## amorphous InGaZnO4, O atom (bonded to 2 In and 1 Ga; 2.58 Å from the defect) at an O vacancy holding one H (charge +1; as H on metal; the missing O was bonded to 3 In and 1 Zn; nearest metals Zn at 1.9 Å, In at 2.0 Å, In at 2.4 Å, In at 2.4 Å and Ga at 3.5 Å)
DFT (r2SCAN) results
remark: not checked against measurements; a learned potential made the glass; without the cell's charged background, about 0.2 eV higher per unit of positive charge; with the core hole its sign may differ
initial-state O 1s core-level shift (CLS) from the mean O binding energy in the defect-free film: 0.04 eV
O 1s binding energy shift in the initial-state approximation, relative to the same atom without the defect: 0.41 eV